Computed values

formula  symmetry  functional  remark  formation energy per atom [eV per atom]
Mg₄Au₃Ge  R3̄m  PBEsol  -  -0.48
Co₂Pd₂Cu₃  Imm2  PET-OMat-S (machine-learned potential)  -  0.06
LaNiO3  R-3c  PBEsol  -  -2.30
SrIrAlO₆  P3̄1c  PBEsol  -  -1.84
VSiC₂  P3m1  HSE06  doubtful: it includes the strain energy of another functional's geometry  -0.03
PtAl4Sn  P4/mmm  BEEF-vdW  -  -0.30
SrIr₃Al₂  P6/mmm  PBEsol  -  -0.60
La₂CoLiC  P4/mmm  r2SCAN  -  -0.13
PbZn₃Se₂Te₂  Pmm2  PBEsol  -  -0.39
MgSnZn2O4  Imm2  SevenNet-0+D3(BJ) (machine-learned potential)  -  -1.45
KPb₃  R3̄m  PET-OMAD-S (machine-learned potential)  -  -0.12
stannite Cu2ZnSiTe4  I-42m  LDA  -  0.00
Ti2Ta2AgCu5  P4mm  BLYP  doubtful: it includes the strain energy of another functional's geometry  0.05
TiSiC₂  P6₃mc  WC  -  -0.11
NiFe2TiO6  R3  PBEsol  -  -1.67
GeTiO₃  Amm2  r2SCAN  -  -2.37
Hf₃NbN₄  C2/c  r2SCAN  -  -1.82
Ti3Nb2C4  C2/m  PBEsol  -  -0.83
Nb2Pt  P4/nmm  r²SCAN+rVV10  -  -0.43
HgCd₄S₅  I4̄  r2SCAN  -  -0.67
MgMn7S4Se4  P3m1  r2SCAN  not the ground state  -1.04
Hf₃SSe₃Te₂  Cm  mBEEF  doubtful: it includes the strain energy of another functional's geometry  -1.25
Mg5Ni6Al  Immm  r2SCAN  -  -0.19
Cs₂BaO₂  P1̄  MACE-MPA-0 (machine-learned potential)  -  -1.63
VCo₅Ga₆  Immm  PBEsol  -  -0.26
Ga2AlP3  Cm  PET-OMat-S+D3(BJ) (machine-learned potential)  -  -0.46
Lu₃SiN  Cmcm  PBEsol  -  -1.09
MnNi3  P63/mmc  AM05  doubtful: it includes the strain energy of another functional's geometry  -0.05
Cd₂Zn₃Se₃Te₂  Cm  HSE06  -  -0.71
Dy₂IrRu₃Si₄  C222  PBEsol  -  -0.98
Sc₅PdSn₄  P4/mmm  r²SCAN+SOC  doubtful: it includes the strain energy of another functional's geometry  -0.64
Y₂Au₄In₃  P3̄m1  r2SCAN  doubtful: it includes the strain energy of another functional's geometry  -0.66